Computed values

| compound | space group | system | theory | remark | result |
|---|---|---|---|---|---|
| a-In–Ga–Zn–O with cation ratio In:Ga:Zn = 10:1:1 | - | O atom (neighbours In at 2.11 Å (which has 5 O), In at 2.15 Å (5 O), In at 2.18 Å (6 O), In at 2.35 Å (6 O)), quenched sample no. 4, free of defects, convolved with a 1 eV broadening function, energies calibrated on the observed peak of ZnO | r²SCAN with a full core hole | not checked against measurements; a learned potential made the glass | peak cross-section of the O K-edge absorption (1st of 3 peaks) 0.89 Mb; peak cross-section of the O K-edge absorption (2nd of 3 peaks) 0.64 Mb; peak cross-section of the O K-edge absorption (3rd of 3 peaks) 0.81 Mb |
| am-InGaZnO4 with a surface OH concentration of 6.9 per nm² | - | surface O atom (bonded to H and In, and to Al of the adsorbate; 0.3 Å above the adsorbate-free surface's top heavy atom) beside the adsorbed product of the step O-AlMe2* + H2O → O-AlMe(OH)* + CH4 (earlier: AlMe3 monomer binds at O-H and loses Me as CH4), coverage 0.86 × 10¹⁴ cm⁻² | r²SCAN ΔSCF on r²SCAN+rVV10 geometries | its lab check passed, but had no case like this; one small patch, and a learned potential made the glass; the surface is metastable, as it has a lower form; the product may have lower forms | core-level O 1s binding energy (from the vacuum level of the adsorbate-free surface, calibrated to one measured line) 536.99 eV; core-level O 1s binding-energy shift (relative to the substrate's own line) 2.45 eV; initial-state part of the O 1s shift (relative to the substrate's own line) 0.64 eV; final-state (screening) part of the O 1s shift (relative to the substrate's own line) 1.81 eV |
| am-Al2O3 with 7.2 F per nm² of surface | - | reaction Al* + 3 F* + 2 CO(g) → Al vacancy + AlF3(CO)2(g) at a top Al atom (originally bonded to 2 O and 2 F), 1.11 nm² slab cell | r²SCAN+rVV10 | not checked against measurements; one patch of a glass that a learned potential made; the surface is metastable, as it has a lower form | overall reaction energy per atom removed 2.15 eV |
| rutile magnesium difluoride | P42/mnm | magnesium-site tantalum (Ta_Mg) | r²SCAN with HSE06 band edges | spin-orbit coupling matters here, and is left out; less sure for a partly filled d or f shell; the host's gap may be too narrow | transition level above valence band (+1/0) 7.21 eV; transition level below conduction band (+1/0) 2.25 eV |